At the GGA-PBEsol level, SeTeZn2 in P3m1 shows an elastic-constant Debye temperature TD of 241.2 K. At the GGA-PBEsol level, AlGa2N4Sc in I-4 shows an elastic-constant Debye temperature TD of 580.7 K. At the PET-OMat-S (machine-learned potential) level, MgSe2Zn in Cm shows an elastic-constant Debye temperature TD of 256.1 K. At the MACE-MPA-0 (machine-learned potential) level, InGaB3Sb5 in Cm shows an elastic-constant Debye temperature TD of 245.6 K. According to GGA-PBEsol, Al3Cu2PdScZr2 in Amm2 has an elastic-constant Debye temperature TD of 413.7 K. At the GGA-PBEsol level, Au2In2S3Se in C2 shows an elastic-constant Debye temperature TD of 167.5 K. At the GGA-PBEsol level, CsNaTe in P-6m2 shows an elastic-constant Debye temperature TD of 137.0 K. According to optB88-vdW, Pb3CdSe3Te in R3m has an elastic-constant Debye temperature TD of 168.6 K. At the r²SCAN level, GePt3Si2 in C222 (remark: doubtful) shows an elastic-constant Debye temperature TD of 118.7 K. At the GGA-PBEsol level, Al2O3 in Pnnm shows an elastic-constant Debye temperature TD of 544.0 K. Measurements on Al2O3 (sapphire, R-3c) find a Debye temperature of 980 K (single crystal, approximate value). According to HSE, InLuOSe2 in P4/nmm has an elastic-constant Debye temperature TD of 249.9 K. At the SevenNet-0 (machine-learned potential) level, Ag2Ta in Cmcm shows an elastic-constant Debye temperature TD of 214.2 K. According to GGA-PBEsol, RhAsTe in Pmn21 has an elastic-constant Debye temperature TD of 346.0 K. At the GGA-PBEsol level, Ag2CdGeS2Te2 in Fmm2 shows an elastic-constant Debye temperature TD of 178.0 K. According to GGA-PBEsol, MgPbS3Se3Sn4 in P2/m has an elastic-constant Debye temperature TD of 252.4 K. At the r²SCAN level, AsMo in P-6m2 shows an elastic-constant Debye temperature TD of 478.1 K. According to GGA-PBEsol, CuAgCl2 in P-4m2 has an elastic-constant Debye temperature TD of 120.2 K. At the PET-MAD-S 1.6 (machine-learned potential) level, As3Ga2In4P3 in Pmm2 shows an elastic-constant Debye temperature TD of 289.5 K. According to GGA-PBEsol, CsCu3Se2 in P-3m1 has an elastic-constant Debye temperature TD of 154.8 K. At the GGA-PBEsol level, CuPtTi in P-6m2 shows an elastic-constant Debye temperature TD of 251.5 K. According to PET-OMat-S (machine-learned potential), Pt2Ta in Immm has an elastic-constant Debye temperature TD of 309.2 K. At the r²SCAN level, AlCu2Pt in P4/mmm shows an elastic-constant Debye temperature TD of 340.9 K. According to GFN1-xTB (tight binding), AlAs3Ga2 in C222 has an elastic-constant Debye temperature TD of 287.7 K. According to HSE, PdV5 in Cmmm has an elastic-constant Debye temperature TD of 450.4 K.